Calculated properties

When Ga at the Mo position in α-molybdenum(IV) telluride is calculated with r2SCAN+rVV10, the QTAIM charge of the Ga atom with the defect in the -2 charge state is 0.68 e. When a top Ga atom (originally bonded to 5 F) carrying 1 tfac (the surface has 1 F fewer; tfac = trifluoroacetylacetonate) on GaF3(01-12) slab at its fivefold-coordinated site (2.01 nm² cell) is calculated with r2SCAN+rVV10, the Bader partial charge on the gallium atom is 2.23 e, the total Bader charge of the ligands is -0.61 e, the outward relaxation of the Ga atom is 0.19 Å, the shortest Ga–surface bond length is 1.87 Å and the remaining back-bond count of the Ga atom to the surface is 5.